Calculations on the reaction Hf(NMe2)4 → C8H23HfN4* + H* (by C-H scission; Hf(NMe2)4 = tetrakis(dimethylamido)hafnium) at a full inhibitor layer of ethanethiol (bound by EtSH → C2H5S* + ½ H2; 6.1 per nm²), less one molecule per cell, on Cu(111) (clean surface) (1.48 nm² cell, gas at 10 Pa) with transition-state theory on optB88-vdW//r2SCAN+rVV10 (remark: not checked against measurements; a product has no bond to the surface, and might desorb; an unconfirmed saddle; assumes that the H is carried off; with estimated vibrations) yield a log10(net TOF / s⁻¹) at 150 °C, without competing reactions of -11.3, a log10(net TOF / s⁻¹) at 250 °C, without competing reactions of -10.2 and a log10(net TOF / s⁻¹) at 350 °C, without competing reactions of -9.4.
Calculations on the reaction O-H* + Ru(tmm)(CO)3 → O-Ru(CO)3(tmm·H)* (Ru(tmm)(CO)3 = tricarbonyl(trimethylenemethane)ruthenium) at a full inhibitor layer of (dimethylamino)trimethylsilane (bound by SiMe3(NMe2) + H* → SiC3H9* + C2H7N; 2.5 per nm²), less one molecule per cell, on amorphous HfO2 surface with an OH density of 6.7 nm⁻² (1.19 nm² cell, gas at 10 Pa) with transition-state theory on HSE06-D3(BJ)//r2SCAN+rVV10 (remark: not checked against measurements; one patch of a glass that a learned potential made; the product can fall back, so it assumes a further step that takes 1 s; with estimated vibrations) yield a log10(net TOF / s⁻¹) at 150 °C, without competing reactions of -16.2, a log10(net TOF / s⁻¹) at 250 °C, without competing reactions of -14.5 and a log10(net TOF / s⁻¹) at 350 °C, without competing reactions of -14.5.
Calculations on the reaction thiophene → C4H3S* + H* (by C-H scission) on Ru(0001) (clean surface) (1.01 nm² cell, gas at 10 Pa) with transition-state theory on optB88-vdW//r2SCAN+rVV10 (remark: r2SCAN+rVV10 missed its lab check on sticking probabilities; assumes that the H is carried off; with estimated vibrations) yield a log10(net TOF / s⁻¹) at 150 °C, without competing reactions of 3.7, a log10(net TOF / s⁻¹) at 250 °C, without competing reactions of 4.4, a log10(net TOF / s⁻¹) at 350 °C, without competing reactions of 4.4 and a log10(net TOF / s⁻¹) at 450 °C, without competing reactions of 4.3.
Calculations on the reaction iPrOH → OiPr* + H* (by O-H scission; iPrOH = isopropanol) on W(110) (clean surface) (1.13 nm² cell, gas at 10 Pa) with transition-state theory on rev-vdW-DF2//r2SCAN+rVV10 (remark: this method missed its lab check on sticking probabilities) yield a log10(net TOF / s⁻¹) at 150 °C, without competing reactions of 4.5, a log10(net TOF / s⁻¹) at 250 °C, without competing reactions of 4.5, a log10(net TOF / s⁻¹) at 350 °C, without competing reactions of 4.4 and a log10(net TOF / s⁻¹) at 450 °C, without competing reactions of 4.4.